Calculations on Pd6CsTe2 (space group P4/mmm) with r2SCAN+rVV10 yield a crystal density of 8.60 g/cc, an E_coh of 3.95 eV atom⁻¹ and a Fermi-level density of states of 0.773 per eV per atom.
With DFT (r2SCAN), we obtain for the (10-17) surface of RbErS2 (space group R-3m) a γ_surf of 0.47 J/m².
With DFT (r2SCAN), we obtain for Nd6O7Se2 (space group P-3m1) a volume of 18.1 Å^3/atom.
With DFT (r2SCAN), we obtain for YMg5SiH (space group P4/nmm) a volume of 19.3 Å^3/atom.
With DFT (r2SCAN), we obtain for ScFe6Sn6 (space group P6/mmm) a ΔEf of -0.06 eV atom⁻¹.
Calculations on GaAgP2S6 (space group P2_1) with r2SCAN+rVV10 yield a sliding energy barrier of 1.67 meV/Å^2.
With r2SCAN+U+rVV10, we obtain for Cs4NdH2S2 (space group P-3m1) (remark: 4f moments left out) a magnetic moment of 0.00 μB per atom.
With r2SCAN+rVV10, we obtain for the (111) surface of FeTa2O6 (space group P42/mnm) a γ_surf of 1.48 J/m².
With hybrid DFT (HSE06), we obtain for Nb2AlLi7O10 (space group P1) a calculated smallest direct gap of 5.15 eV and a calculated SOC-corrected band gap of 4.99 eV.
With hybrid DFT (HSE06), we obtain for zinc fluoride (ZnF2) (space group I-42d) a calculated smallest direct gap of 6.65 eV, a crystal density of 2.25 g/cc and an energy above the convex hull of competing phases of 103 meV/atom. As measured, ZnF2 (P42/mnm) has a band gap of 7.0 eV. As measured, ZnF2 (tetragonal, P42/mnm) has a density of 4.9 g/cm³.
With RPBE, we obtain for a (10-12) slab of Hf2MgN3 (space group P-3m1) (slab: large) a RPBE adsorption energy of H of -0.35 eV.
With DFT (r2SCAN), we obtain for Mg6SiO8 (space group Fm-3m) a magnetic moment of 0.00 μB per atom.
With DFT (PBEsol), we obtain for a (111) slab of Ru15Ti16Sb (space group Fm-3m) a γ_surf of 2.64 J/m².
With DFT (r2SCAN), we obtain for the (011) surface of LiTh2N3 (space group Immm) a γ_surf of 1.03 J/m².
Calculations on Li3MoO4 (space group I-42m) with r2SCAN+U yield a ΔEf of -2.16 eV atom⁻¹.
Calculations on Ni3Pt6InSn2Sb6 (space group P-62m) with DFT (r2SCAN) yield a volume of 19.4 Å^3/atom.
Calculations on Au2TmEr (space group Fm-3m) with DFT (r2SCAN) yield a crystal density of 13.80 g/cc, an energy above the convex hull of competing phases of 30 meV/atom and a Fermi-level density of states of 0.49 per eV per atom.
With DFT (r2SCAN), we obtain for AlW2Hf2C3 (space group P6_3/mmc) a crystal density of 12.78 g/cc, an energy above the convex hull of competing phases of 77 meV/atom, an E_coh of 7.43 eV atom⁻¹ and a Fermi-level density of states of 0.33 per eV per atom.
With DFT (r2SCAN), we obtain for Hf3Si2N2 (space group P6_3/mmc) a ΔEf of -1.06 eV atom⁻¹.
Calculations on a (11-20) slab of Al5Si4C4N5 (space group P3m1) with r2SCAN+rVV10 yield a semilocal electron affinity χ = E_vac − EC of 3.69 eV and an ionization energy (IE) calculated with a semilocal XC functional of 4.50 eV.
Calculations on Ni3In (space group P63/mmc) with DFT (r2SCAN) yield a crystal density of 9.52 g/cc, an energy above the convex hull of competing phases of 51 meV/atom and a Fermi-level density of states of 0.65 per eV per atom.
Calculations on Ba2AsF (space group I-42d) with HSE06+D3 yield a calculated Eg of 1.34 eV.
Calculations on Al3GaNi4 (space group P6/mmm) with DFT (r2SCAN) yield a magnetic moment of 0.00 μB per atom.
With DFT (r2SCAN), we obtain for PtPd2Zr (space group Cmcm) a ΔEf of -0.96 eV atom⁻¹.
With DFT (r2SCAN), we obtain for a (001) slab of TaHf5Rb2N9 (space group Cm) (remark: may be polar) a γ_surf of 0.38 J/m².
With the study of a defect in HSE06 (with r2SCAN's lattice and size correction), we obtain for Al on Zn's site in Zn4P6ON12 (space group I-43m) a HSE06 acceptor ionisation energy of the defect, measured from the top of the valence band of 3.82 eV, a HSE06 depth of the defect's deepest level from the nearer band edge of 0.81 eV and an ionisation energy of the Al donor (E_CBM − ED) from HSE06 of 0.81 eV.
With r2SCAN+rVV10, we obtain for Tl2SrSe2O8 (space group R-3m) a ΔEf of -1.39 eV atom⁻¹.
With DFT (r2SCAN), we obtain for a (100) slab of Ru2BiCa2O7 (space group Cmc2_1) (remark: on the O side of (100), O next to Ru, H to O) a final-state energy for H2O dissociation onto adjacent sites (r2SCAN) of -1.04 eV.
With r2SCANh, we obtain for NiHfB2O6 (space group R-3) (remark: the magnetic order is undecided) a magnetic moment of 0.00 μB per atom.
Calculations on scheelite-type zirconium germanate (ion: O, by: vacancy, directions: 1) with a learned potential (on structures that it relaxed and DFT didn't) yield an Em(V_O) along the lowest-barrier path (MLIP) of 1.38 eV.
With r2SCAN+rVV10, we obtain for a (0001) slab of Ga2PtK (space group P-3m1) a γ_surf of 0.19 J/m².
With r2SCAN+D4, we obtain for a (001) slab of Ti2Sb3S4 (space group P2_1/m) a γ_surf of 0.15 J/m².